| formula | symmetry | system | measured | functional | remark | result |
|---|---|---|---|---|---|---|
| rhombohedral SrB$_{2}$PtO$_{6}$ | R$\bar{3}$, #148 | -1.2% equibiaxial strain in (0001) | - | DFT (r2SCAN) | - | hole eff. mass (directional harmonic avg.) 2.297 m_e; strain energy E$_{s}$ 2.532 meV per atom; ⟨σ$_{∥}$⟩ (tension positive) -2.709 GPa |
| monoclinic GeBiS | C2/m, #12 | - | - | r2SCAN+rVV10 | - | DOS within ~0.2 eV of E$_{F}$ 0.147 states/eV per atom |
| tetragonal Fe$_{2}$C | I4/mcm, #140 | - | - | PET-OMat-S (machine-learned potential) | - | volume 8.7 Å^3/atom |
| Zr3Co3Zn2Hg | Amm2 | Amm2 order with 50% unlike pairs | - | hybrid DFT (HSE06) | doubtful: it includes the strain energy of another functional's geometry | E$_{form}$ -0.29 eV per atom |
| tetragonal MnFe$_{2}$Ni | P4/mmm, #123 | - | - | DFT (PBEsol) | doubtful | magnetic moment 0.70 μB/atom |
| trigonal CoNiV$_{2}$Sb$_{4}$ | P$\bar{3}$m1, #164 | +1.5% equibiaxial strain in (0001) | - | hybrid DFT (HSE06) | doubtful: the average over energy may be far from the value at the Fermi level itself, and can even change the other way | DOS within ~0.2 eV of E$_{F}$ 0.430 states/eV per atom |
| rhombohedral Ti$_{2}$VCr$_{2}$N$_{5}$ | R3m, #160 | - | - | MS1 | - | calculated VBM–CBM gap 0.00 eV |
| tetragonal CuInSe$_{2}$ | P$\bar{4}$m2, #115 | - | CuInSe2 (chalcopyrite, I-42d): band gap 1.02 eV (approximate) | hybrid DFT (HSE06) | - | calculated VBM–CBM gap 0.68 eV |
| YPt2Sn2 | I4/mmm | - | - | HSE12 | - | DOS within ~0.2 eV of E$_{F}$ 0.343 states/eV per atom |
| Sc2Re2BC2 | P1 | - | - | r2SCAN+SOC | - | DOS within ~0.4 eV of E$_{F}$ 0.376 states/eV per atom |
| trigonal MoTiSiC$_{3}$ | P3m1, #156 | - | - | DFT (PBEsol) | - | DOS within ~0.2 eV of E$_{F}$ 0.435 states/eV per atom |
| HgZn6S7 | R3m | - | - | DFT (PBEsol) | - | volume 20.0 Å^3/atom |
| β-Sn | I41/amd | +2.4% uniaxial strain along [001] | - | SG4 | - | DOS within ~0.2 eV of E$_{F}$ 0.462 states/eV per atom; mean Fermi speed 12.69 10⁵ m/s; tension-positive uniaxial stress 1.736 GPa |
| orthorhombic GaAl$_{4}$AsSb$_{4}$ | Imm2, #44 | - | - | GW (G0W0@r2SCAN) | - | calculated direct band gap 1.559 eV |
| tetragonal NbCo$_{4}$Ge$_{3}$ | I4/mmm, #139 | - | - | hybrid DFT (HSE06) | doubtful: it relaxed to a cell whose proportions differ from the given one's by over 8% | volume 12.8 Å^3/atom |
| triclinic C$_{8}$H$_{5}$ClN$_{4}$ | P$\bar{1}$, #2 | 3 GPa | - | HISS | - | electron effective mass 1.19 m_e |
| Zn2CsI5 | No. 5 | - | - | GAM | without LO-TO splitting | highest phonon wavenumber at q = 0 (without LO–TO splitting) 184 1/cm |
| trigonal TaSn$_{2}$PtTe$_{8}$ | P3m1, #156 | - | - | PET-OMAD-S (machine-learned potential) | doubtful: it includes the strain energy of another functional's geometry | E$_{form}$ -0.19 eV per atom |
| WCu8 | I4/mmm | - | - | PET-OMat-S (machine-learned potential) | - | frequency of the lowest Γ-point optical mode (negative values denote imaginary frequencies) 91.35 1/cm |
| tetragonal Na$_{2}$Mg$_{2}$AsP | P$\bar{4}$m2, #115 | - | - | DFT (PBEsol) | - | calculated VBM–CBM gap 1.18 eV |
| rhombohedral Ca$_{2}$TaSnO$_{6}$ | R3, #146 | - | - | MACE-MPA-0 (machine-learned potential) | - | frequency of the lowest Γ-point optical mode (negative values denote imaginary frequencies) 140.9 1/cm |
| tetragonal Pd$_{4}$Cu$_{3}$Ge | I4/mmm, #139 | -1.2% equibiaxial strain in (001) | - | DFT (r2SCAN) | - | DOS within ~0.2 eV of E$_{F}$ 0.331 states/eV per atom; strain energy E$_{s}$ 2.161 meV per atom; ⟨σ$_{∥}$⟩ (tension positive) -1.664 GPa |
| trigonal GaAl$_{4}$BP$_{6}$ | P3m1, #156 | - | - | hybrid DFT (HSE06) | - | calculated VBM–CBM gap 1.69 eV |
| tetragonal Pd$_{3}$Zn$_{2}$In | P4/mmm, #123 | ε_[100] = -1.2%, uniaxial | - | r2SCAN-L | - | calculated VBM–CBM gap 0.00 eV |
| CuAgTlAlS4 | I-4 | - | - | WC | - | hole eff. mass (directional harmonic avg.) 0.298 m_e |
| trigonal AgHg$_{2}$LaBi$_{2}$ | P$\bar{3}$m1, #164 | - | - | MACE-MPA-0 (machine-learned potential) | - | frequency of the lowest Γ-point optical mode (negative values denote imaginary frequencies) 28.09 1/cm |
| triclinic ZrSnPt$_{2}$Se$_{8}$ | P1, #1 | -2% equibiaxial strain in (001) | - | GW (G0W0@r2SCAN) | - | calculated VBM–CBM gap 1.03 eV |
| C10H8Br2F2N2Pd | P-1 | at 0.5 GPa | - | rVV10 | - | lattice constant a 4.454 Å; unit cell dimension b 7.633 Å; cell length c 9.016 Å; mass density 2.647 g/cm^3; average nearest-neighbour interatomic distance 1.309 Å; shortest center-to-vertex distance in the F coordination polyhedron 2.003 Å |
| rhombohedral In$_{6}$GaSb$_{7}$ | R3, #146 | - | - | DFT (r2SCAN) | - | mass density 5.582 g/cm^3; average nearest-neighbour interatomic distance 2.774 Å; lattice constant a 12.15 Å; cell length c 11.25 Å; average Sb-site bond length (4 nearest neighbors) 2.813 Å |
| cubic Fe$_{3}$NiN$_{4}$ | P$\bar{4}$3m, #215 | - | - | hybrid DFT (HSE06) | doubtful: it includes the strain energy of another functional's geometry | E$_{form}$ 0.54 eV per atom |
| cubic Ta$_{11}$NbCr$_{4}$ | Pm$\bar{3}$m, #221 | - | - | WC | - | calculated VBM–CBM gap 0.00 eV |
| tetragonal PbCoS$_{2}$ | P4/nmm, #129 | constrained to the BaCoS$_{2}$ lattice | - | DFT (r2SCAN) | - | average nearest-neighbour interatomic distance 2.504 Å; average Pb-site bond length (14 nearest neighbors) 3.570 Å |